At the HSE06 level, CuGeAsS in R3m shows a HSE06 conduction-band complexity factor of 1.1, a m$_e$* (HSE06, lightest direction) of 0.09 m_0, a HSE06 electron effective mass along the heaviest direction of 0.20 m_0, a smallest HSE06 direct gap between the first and second conduction bands near the band edge of 1.14 eV, an assured Fermi surface complexity factor for electrons from HSE06 of 1 and an assured electron density-of-states effective mass (HSE06) of 0.10 m_0. At the HSE06 level, barium digermanide (BaGe$_2$) in Pnma shows a HSE06 conduction-band complexity factor of 2.4, a m$_e$* (HSE06, lightest direction) of 0.35 m_0, a HSE06 electron effective mass along the heaviest direction of 0.77 m_0, a smallest HSE06 direct gap between the first and second conduction bands near the band edge of 0.00 eV, an assured Fermi surface complexity factor for electrons from HSE06 of 2.4 and an assured electron density-of-states effective mass (HSE06) of 0.83 m_0. At the HSE06 level, K2NiF4-type Ba$_2$ZrS$_4$ shows a HSE06 conduction-band complexity factor of 5.7, a m$_e$* (HSE06, lightest direction) of 0.20 m_0, a smallest HSE06 direct gap between the first and second conduction bands near the band edge of 0.99 eV, an assured Fermi surface complexity factor for electrons from HSE06 of 4.5, an assured electron density-of-states effective mass (HSE06) of 0.80 m_0 and a minimum vertical separation between the two lowest conduction bands near the CBM (HSE06, up to 5 eV) of 0.99 eV. At the HSE06 level, ZnGaON in Pmc2$_1$ shows a HSE06 conduction-band complexity factor of 1, a m$_e$* (HSE06, lightest direction) of 0.21 m_0, a HSE06 electron effective mass along the heaviest direction of 0.22 m_0, a smallest HSE06 direct gap between the first and second conduction bands near the band edge of 2.75 eV, an assured Fermi surface complexity factor for electrons from HSE06 of 1 and an assured electron density-of-states effective mass (HSE06) of 0.21 m_0. At the HSE06 level, alpha-tin(II) sulfide shows a HSE06 conduction-band complexity factor of 2.2, a m$_e$* (HSE06, lightest direction) of 0.18 m_0, a HSE06 electron effective mass along the heaviest direction of 0.48 m_0, a smallest HSE06 direct gap between the first and second conduction bands near the band edge of 0.79 eV, an assured Fermi surface complexity factor for electrons from HSE06 of 2.2 and an assured electron density-of-states effective mass (HSE06) of 0.42 m_0. According to HSE06, kesterite Ag$_2$ZnSnTe$_4$ has a HSE06 conduction-band complexity factor of 0.9, a m$_e$* (HSE06, lightest direction) of 0.09 m_0, a HSE06 electron effective mass along the heaviest direction of 0.10 m_0, a smallest HSE06 direct gap between the first and second conduction bands near the band edge of 1.54 eV, an assured Fermi surface complexity factor for electrons from HSE06 of 0.9 and an assured electron density-of-states effective mass (HSE06) of 0.09 m_0. According to HSE06, Cu$_2$ZnGeTe$_2$S$_2$ in C2 has a HSE06 conduction-band complexity factor of 1.1, a m$_e$* (HSE06, lightest direction) of 0.21 m_0, a HSE06 electron effective mass along the heaviest direction of 0.27 m_0, a smallest HSE06 direct gap between the first and second conduction bands near the band edge of 1.21 eV, an assured Fermi surface complexity factor for electrons from HSE06 of 0.8 and an assured electron density-of-states effective mass (HSE06) of 0.16 m_0. At the HSE06 level, In$_3$SbSe$_6$ in P-1 shows a HSE06 conduction-band complexity factor of 2.2, a m$_e$* (HSE06, lightest direction) of 0.28 m_0, a HSE06 electron effective mass along the heaviest direction of 2.36 m_0, a smallest HSE06 direct gap between the first and second conduction bands near the band edge of 0.07 eV, an assured Fermi surface complexity factor for electrons from HSE06 of 2.2 and an assured electron density-of-states effective mass (HSE06) of 0.94 m_0. At the HSE06 level, ZrAuIn in F-43m shows a HSE06 conduction-band complexity factor of 4.3, a m$_e$* (HSE06, lightest direction) of 0.40 m_0, a HSE06 electron effective mass along the heaviest direction of 0.40 m_0, a smallest HSE06 direct gap between the first and second conduction bands near the band edge of 1.2 eV, an assured Fermi surface complexity factor for electrons from HSE06 of 4.3 and an assured electron density-of-states effective mass (HSE06) of 1.05 m_0. According to HSE06, BaY2ZnO5 in Pnma has a HSE06 conduction-band complexity factor of 1, a m$_e$* (HSE06, lightest direction) of 0.80 m_0, a HSE06 electron effective mass along the heaviest direction of 3.83 m_0, a smallest HSE06 direct gap between the first and second conduction bands near the band edge of 0.00 eV, an assured Fermi surface complexity factor for electrons from HSE06 of 1 and an assured electron density-of-states effective mass (HSE06) of 1.17 m_0. According to HSE06, Si2Se in Ama2 has a HSE06 conduction-band complexity factor of 2.8, a m$_e$* (HSE06, lightest direction) of 0.11 m_0, a HSE06 electron effective mass along the heaviest direction of 1.11 m_0, a smallest HSE06 direct gap between the first and second conduction bands near the band edge of 0.92 eV, an assured Fermi surface complexity factor for electrons from HSE06 of 2.8 and an assured electron density-of-states effective mass (HSE06) of 0.51 m_0. At the HSE06 level, InSnBr$_3$ in R3c shows a HSE06 conduction-band complexity factor of 4.5, a m$_e$* (HSE06, lightest direction) of 0.88 m_0, a HSE06 electron effective mass along the heaviest direction of 1.04 m_0, a smallest HSE06 direct gap between the first and second conduction bands near the band edge of 0.10 eV, an assured Fermi surface complexity factor for electrons from HSE06 of 4.5 and an assured electron density-of-states effective mass (HSE06) of 2.50 m_0. According to HSE06, Ba$_3$Ge$_2$As$_4$ in P2$_1$/c has a HSE06 conduction-band complexity factor of 2.8, a m$_e$* (HSE06, lightest direction) of 0.51 m_0, a HSE06 electron effective mass along the heaviest direction of 1.58 m_0, a smallest HSE06 direct gap between the first and second conduction bands near the band edge of 0.00 eV, an assured Fermi surface complexity factor for electrons from HSE06 of 2.6 and an assured electron density-of-states effective mass (HSE06) of 1.37 m_0. At the HSE06 level, tetrasulphur dinitride (S$_4$N$_2$) in P4$_2$nm shows a HSE06 conduction-band complexity factor of 1, a m$_e$* (HSE06, lightest direction) of 1.21 m_0, a HSE06 electron effective mass along the heaviest direction of 2.58 m_0, a smallest HSE06 direct gap between the first and second conduction bands near the band edge of 0.35 eV, an assured Fermi surface complexity factor for electrons from HSE06 of 1 and an assured electron density-of-states effective mass (HSE06) of 1.48 m_0. According to HSE06, Ag$_2$BeSiS$_4$ in I-4 has a HSE06 conduction-band complexity factor of 1, a m$_e$* (HSE06, lightest direction) of 0.29 m_0, a HSE06 electron effective mass along the heaviest direction of 0.30 m_0, a smallest HSE06 direct gap between the first and second conduction bands near the band edge of 0.04 eV, an assured Fermi surface complexity factor for electrons from HSE06 of 1 and an assured electron density-of-states effective mass (HSE06) of 0.29 m_0. At the HSE06 level, Sr$_3$Si$_2$As$_4$ in C2/c shows a HSE06 conduction-band complexity factor of 1.8, a m$_e$* (HSE06, lightest direction) of 0.23 m_0, a HSE06 electron effective mass along the heaviest direction of 2.80 m_0, a smallest HSE06 direct gap between the first and second conduction bands near the band edge of 0.30 eV, an assured Fermi surface complexity factor for electrons from HSE06 of 1.8 and an assured electron density-of-states effective mass (HSE06) of 0.61 m_0. According to HSE06, HgGa$_4$As$_4$S in R3m has a HSE06 conduction-band complexity factor of 0.9, a m$_e$* (HSE06, lightest direction) of 0.08 m_0, a HSE06 electron effective mass along the heaviest direction of 0.08 m_0, a smallest HSE06 direct gap between the first and second conduction bands near the band edge of 0.56 eV, an assured Fermi surface complexity factor for electrons from HSE06 of 0.9 and an assured electron density-of-states effective mass (HSE06) of 0.07 m_0.